Simulation summary

## neutral Mo atom interacting with a neutral Pd atom in vacuum, lowest electronic state found, spin-unrestricted
scalar-relativistic Hartree-Fock results
remark: unlike r2SCAN's
number of excess majority-spin electrons at a distance of 1.2 Å: 6
number of excess majority-spin electrons at a distance of 2.2 Å: 6

## aqueous cleavage of the Si-O bond of Si(OH)2-O in the ring Si(OH)2O(SiH2O)4 (a cluster model of SiO2) by HF with H3O⁺, 3 further explicit waters, etchant at 1 mol/L, its parts already together, associative path
ωB97M-V/SMD//B3LYP-D4 results
remark: this method missed its lab check
gas-phase electronic contribution to the activation free energy at 25 °C: -19.0 kJ/mol
continuum solvation contribution to the Gibbs energy of activation at 25 °C: -0.6 kJ/mol
ΔZPE term of the free-energy barrier ΔG‡ at 25 °C: 18.4 kJ/mol
thermal enthalpy term ΔH‡_therm of the Gibbs energy of activation at 25 °C: -3.2 kJ/mol
entropic contribution (−TΔS‡) to the Gibbs free energy of activation at 25 °C: 66.0 kJ/mol

## InF₃ (011̄2) surface, reaction In* + 3 F* + 3 Sn(acac)2(g) → In vacancy + In(acac)3(g) + 3 SnF(acac)(g) at a top In atom (originally bonded to 6 F), 1.17 nm² cell
RPBE//r2SCAN+rVV10 results
remark: r2SCAN+rVV10 missed its lab check on which materials etch
overall reaction energy per removed atom: 0.99 eV

## wurtzite GaN with Mg on 2.08% of the cation sites and O on 2.08% of the anion sites, stress-free, one quasi-random Ga47MgN47O cell, uniform polarization reversal through the layered hexagonal structure
PBEsol results
remark: the same calculation in r2SCAN+rVV10 missed its lab check; real films switch at far lower fields
intrinsic coercive field for forward switching, from the steepest slope of the energy path: 38.5 MV/cm
intrinsic Ec from the steepest slope of the path (backward): 38.7 MV/cm

## reaction Ti(N(CH3)2)3(Cp)* → Ti(cyclo[CCHCHCHCH])(N(CH3)2)3* + H* on Si-terminated C54-TiSi2(111)
r2SCAN+rVV10//rev-vdW-DF2 results
remark: this method puts whole depositions too far uphill; the surface itself rearranges
reaction energy with each species adsorbed separately: 0.04 eV

## gas-phase reaction SiH3Cl → SiH2Cl + H
a collision-limit estimate on PBE0-D3(BJ) with Lindemann falloff results
remark: not checked against measurements
common logarithm of an upper bound to k in s⁻¹ at 300 °C, N₂ bath gas at 100 Pa: -19.1

## m-HfO₂, Cᵢ, net spin 1 μB at charge +1 and 0 μB at charge 0
HISS results
remark: the host also self-traps holes; such barriers missed their lab check, and real ones can be far lower
Marcus barrier height for hole trapping at the defect with charge 0: 1.13 eV

## the gas-phase dissociation PtO(OH)2⁻ → Pt(OH)2 + O⁻
ωB97M-V//ωB97X-D3(BJ) results
remark: not checked against measurements; unsure, as CCSD(T) disagrees; a ground state's spin is unsure
dissociation energy at 0 K: 4.13 eV

## the gas-phase reaction Al(OEt)3 + HF → AlF(OEt)2 + EtOH
r2SCAN-D4//PBE0-D3(BJ) results
remark: not checked against measurements
reaction enthalpy at 298 K: -47.1 kJ/mol

## amorphous Ga-Zn-O with Ga:Zn = 1:5, Zn atom (bonded to 4 O; 2.75 Å from the defect) at interstitial H (charge -1; as H on metal; nearest metals Zn at 1.6 Å, Zn at 2.7 Å, Zn at 2.8 Å, Zn at 3.0 Å and Zn at 3.2 Å)
LAK on r2SCAN geometries results
remark: such values missed their lab check; a learned potential made the glass; usually not the lowest form at this charge; includes a lasting rearrangement of the glass
nuclear quadrupole coupling constant C_Q of ⁶⁷Zn: -32.8 MHz

## monoclinic ZrO2 (space group P21/c), Si on Zr's site, net spin 1 μB at charge +1 and 0 μB at charge 0, in a metastable form at charge +1
DD-r2SCAN results
remark: the host also self-traps holes; from an extrapolated curve; such barriers missed their lab check, and real ones can be far lower
Eb,p (classical, CC diagram, q = 0 before capture): 0.01 eV
Marcus barrier height for hole trapping at the defect with charge 0: 0.02 eV

## clean m-HfO₂(1̄11), reaction Hf(CH3COO)* + CH3COOH(g) → Hf(CH3COO)2* + H* (on O) at a top Hf atom (originally bonded to 6 O), 1.31 nm² cell
HSE06-D3(BJ)//r2SCAN+rVV10 results
remark: not checked against measurements; a state may be metastable
reaction energy of the ligand's uptake: -2.11 eV